Simulation summary

Crystal  System  Method  Lowest Γ-point phonon frequency excluding acoustic modes (imaginary reported as negative) [cm^-1]
TiS<sub>2</sub>  two-dimensional structure  PBE  124.0